DFT results

r²SCAN predicts that monoclinic KSrNi$_2$Ti$_8$N$_{12}$ in C2/m has an incompressibility of 204 GPa.
r2SCAN+U gives monoclinic VSiO$_3$ in C2/c an incompressibility of 148 GPa.
r²SCAN gives orthorhombic Ba$_2$FeRh$_4$B$_4$ in Fmmm an incompressibility of 130 GPa.
r2SCAN+rVV10 predicts that CaHg3As6O18Br2 in P1 has an incompressibility of 51 GPa.
r2SCAN+U gives rhombohedral NiCr$_2$GeO$_6$ in R3 an incompressibility of 228 GPa.
r²SCAN predicts that tetragonal ScVGe in I4/mmm has an incompressibility of 97 GPa.
r²SCAN gives tetragonal Fe$_4$CoSiB$_2$ in I4/mcm an incompressibility of 210 GPa.
r²SCAN predicts that K3Ni4Ta3O17 in P3m1 has an incompressibility of 183 GPa.
r²SCAN predicts that CuMnTeS in P3m1 has an incompressibility of 57 GPa.
r²SCAN gives rhombohedral SrYMgZr$_2$N$_5$ in R3m an incompressibility of 169 GPa.
r²SCAN predicts that monoclinic CuAl$_2$PN$_4$ in Pc has an incompressibility of 215 GPa.
r²SCAN gives cubic MnNi$_3$Si$_8$ in Pm-3m an incompressibility of 158 GPa.
r2SCAN+U gives tetragonal KCuNiF$_6$ in P4/nmm an incompressibility of 95 GPa.
r2SCAN+U gives triclinic Co$_3$FeF$_{12}$ in P-1 an incompressibility of 36 GPa.
r2SCAN+rVV10 gives NbVS4 in Pmma an incompressibility of 49 GPa.
r²SCAN gives monoclinic Na$_2$Be$_2$Ni$_7$ScAl$_{12}$O$_{36}$ in Pm an incompressibility of 198 GPa.